Simulation summary

Formula & System & Method & Remark & Onset energy of the oxygen K-edge NEXAFS spectrum at the 0.25 Mb level [eV] & O K-edge XAS intensity-weighted average energy (IWAE, 528–548 eV) [eV] & Energy position of peak 1 of 2 in the O K-edge X-ray absorption near-edge structure [eV] & O K-edge photoabsorption peak location (no. 2 of 2) [eV] \\
\hline
amorphous-phase InGaZnO4 & O atom (neighbours Ga at 1.82 Å (which has 5 O), In at 2.03 Å (6 O), Zn at 2.25 Å (5 O)), defect-free, melt-quenched sample 5, broadened by 1 eV, energy scale aligned to the experimental peak of ZnO & r2SCAN with half a core hole & such values missed their lab check; a learned potential made the glass & 531.50 & 538.74 & 534.2 & 538.7 \\